DFT results

monoclinic silicon arsenide (No. 12), external pressure of 1.5 GPa by r2SCAN+D3(BJ) => lowest optical phonon at the zone centre (negative if imaginary) 71.23 cm⁻¹
tetragonal LiAgGa₂Se₄ (No. 121) by r2SCAN meta-GGA => lowest optical phonon at the zone centre (negative if imaginary) 49.44 cm⁻¹
monoclinic Ba₂C₂Te (No. 12) by MACE-MPA-0 (machine-learned potential) (remark: doubtful: it relaxed to a cell whose proportions differ from the given one's by over 8%) => lowest optical phonon at the zone centre (negative if imaginary) 57.68 cm⁻¹
SrGa2O4 (P21/m) by DFT (PBEsol) => lowest optical phonon at the zone centre (negative if imaginary) 95.39 cm⁻¹, mean electronic relative permittivity 3.929, long-wavelength refractive index (mean over directions) 1.982
diamond (carbon), +2.4% uniaxial deformation along [111], cell otherwise fixed by r2SCAN+D4 => lowest optical phonon at the zone centre (negative if imaginary) 1255 cm⁻¹, mean electronic relative permittivity 5.828, long-wavelength refractive index (mean over directions) 2.414, birefringence (extraordinary less ordinary index) 0.069; vs experiment: unstrained C (diamond, Fd-3m): electronic permittivity = 5.5, refractive index = 2.41 (red light); unstrained C (graphite, P63/mmc): size of the birefringence = 0.5 (single crystal)
hexagonal Ti₂CSi (No. 194), +1.5% biaxial (0001) strain at constant perpendicular cell length by HSE06 hybrid DFT => lowest optical phonon at the zone centre (negative if imaginary) 118.2 cm⁻¹
tetragonal W₂GaP (No. 99), in the W₂SiP lattice by PET-OMAD-S (machine-learned potential) => lowest optical phonon at the zone centre (negative if imaginary) 146.7 cm⁻¹
CrB-type nickel monoboride, applied [100]–[010] shear of +4.5% by MACE-MPA-0 (machine-learned potential) => lowest optical phonon at the zone centre (negative if imaginary) 197.4 cm⁻¹
tetragonal magnesium telluride (No. 136), external pressure of 4 GPa by PET-OMat-S (machine-learned potential) (remark: doubtful: the result may have an error that comes from the set-up or the analysis) => lowest optical phonon at the zone centre (negative if imaginary) 29.93 cm⁻¹
tetragonal Cu₂ZnZrSe₄ (No. 121), applied [001]–[100] shear of +3% by DFT (PBEsol) => lowest optical phonon at the zone centre (negative if imaginary) 42.21 cm⁻¹
GaBiCl6 (P312) by HSE06+D3 => lowest optical phonon at the zone centre (negative if imaginary) 23.59 cm⁻¹
orthorhombic Hf₃TiGe₂ (No. 42) by HSE06 hybrid DFT => lowest optical phonon at the zone centre (negative if imaginary) 76.40 cm⁻¹
rhombohedral Ga₄BAs₃Sb₂ (No. 160) by r2SCAN meta-GGA => lowest optical phonon at the zone centre (negative if imaginary) 39.49 cm⁻¹
cubic IrPdCuGa (No. 216), +2% equibiaxial strain in (001) by PET-MAD-S 1.6 (machine-learned potential) => lowest optical phonon at the zone centre (negative if imaginary) 134.1 cm⁻¹
tetragonal NiCuIn₄ (No. 123), in the NiAuIn₄ lattice by DFT (PBEsol) => lowest optical phonon at the zone centre (negative if imaginary) 62.81 cm⁻¹
tetragonal SrAg₂PbS₄ (No. 121), [100] axis strained uniaxially by -1.5% by r2SCAN meta-GGA => lowest optical phonon at the zone centre (negative if imaginary) 58.16 cm⁻¹
Pb3SnS4 (R-3m), -1.2% biaxial strain in the (0001) plane by DFT (PBEsol) => lowest optical phonon at the zone centre (negative if imaginary) 40.85 cm⁻¹
β-beryllium nitride, +2.4% equibiaxial strain in (0001) by r2SCAN meta-GGA => lowest optical phonon at the zone centre (negative if imaginary) 199.5 cm⁻¹
tetragonal YNiP₂ (No. 119) by DFT (PBEsol) => lowest optical phonon at the zone centre (negative if imaginary) 169.9 cm⁻¹
orthorhombic MgCd₂Hg₂S₅ (No. 44) by DFT (PBEsol) => lowest optical phonon at the zone centre (negative if imaginary) 24.22 cm⁻¹
monoclinic K₂CaZn₂Te₄ (No. 12) by MACE-MPA-0 (machine-learned potential) => lowest optical phonon at the zone centre (negative if imaginary) 42.49 cm⁻¹
monoclinic Ga₂InB₂P₅ (No. 8) by MACE-MPA-0 (machine-learned potential) => lowest optical phonon at the zone centre (negative if imaginary) 66.52 cm⁻¹
Al4P3As (P-4m2) by r2SCAN meta-GGA => lowest optical phonon at the zone centre (negative if imaginary) 103.4 cm⁻¹
rhombohedral CdHfN₂ (No. 166) by DFT (PBEsol) => lowest optical phonon at the zone centre (negative if imaginary) 64.40 cm⁻¹, mean electronic relative permittivity 9.483, long-wavelength refractive index (mean over directions) 3.079, birefringence (extraordinary less ordinary index) -0.213